First-principles data

- α-AlF$_{3}$(11-20), reaction AlI* + 2 F* → Al vacancy + AlF2I(g) at a top Al atom (originally bonded to 5 F), 1.39 nm² cell: ωB97M-V//r2SCAN+rVV10 (remark: not checked against measurements) ΔE$_{des}$ of the etch product 4.07 eV
- a-In-Ga-O (cation ratio In:Ga = 1:5), O atom (bonded to 2 In and 1 Ga; 3.21 Å from the defect) at interstitial H (charge +1; as a hydroxyl; nearest metals Ga at 2.5 Å, In at 2.6 Å, Ga at 2.6 Å, In at 2.6 Å and Ga at 2.7 Å): r²SCAN (remark: not checked against measurements; a learned potential made the glass; without the cell's charged background, about 0.2 eV higher per unit of positive charge; with the core hole its sign may differ) O 1s XPS binding energy shift (initial-state approximation) referenced to the mean of all O sites in the defect-free film -0.63 eV, O 1s binding energy shift without final-state effects, relative to the same atom in the absence of the defect 0.28 eV
- monoclinic hafnium(IV) oxide, substitutional Ir on the Hf site, charge 0, spin 1/2, about C1 symmetry, nucleus: O with 3 Hf at 2.08 to 2.13 Å, 2.67 Å from the atom with the most spin: r2SCAN on HSE06 geometries ¹⁷O nuclear quadrupole coupling e²Qq/h 0.89 MHz, spin density integrated over the atom's Voronoi cell 0.073 electrons
- amorphous Ga-Zn oxide (Ga:Zn = 2:1), Zn atom (bonded to 4 O; 2.69 Å from the defect) at interstitial H (charge -1; as a hydroxyl; nearest metals Ga at 2.4 Å, Zn at 2.7 Å, Ga at 2.8 Å, Ga at 3.0 Å and Ga at 3.0 Å): r²SCAN (remark: not checked against measurements; a learned potential made the glass; metals trap two of the electrons; without the cell's charged background, about 0.2 eV higher per unit of positive charge; with the core hole its sign may differ) Zn 1s XPS binding energy shift (initial-state approximation) referenced to the mean of all Zn sites in the defect-free film -0.30 eV, Zn 1s binding energy shift without final-state effects, relative to the same atom in the absence of the defect -0.13 eV